crystal & system & method & remark & NQCC C_Q for ¹⁷O [MHz] \\
\hline
a-Ga-Zn-O (cation ratio Ga:Zn = 2:1) & O atom (bonded to 2 Ga and 1 Zn at 1.84 to 2.03 Å), defect-free, melt-quenched sample 8 & LAK on r2SCAN geometries & such values missed their lab check; a learned potential made the glass & 5.08 \\
amorphous In-Ga oxide (In:Ga = 2:1) & O atom (bonded to 1 In and 2 Ga; 2.73 Å from the defect) at an O vacancy holding two H (charge +2; as one H on metal and a hydroxyl; the missing O was bonded to 1 In and 2 Ga; nearest metals Ga at 1.8 Å, Ga at 2.0 Å, In at 2.6 Å, In at 3.3 Å and In at 3.3 Å) & LAK on r2SCAN geometries & such values missed their lab check; a learned potential made the glass; includes a lasting rearrangement of the glass & 5.07 \\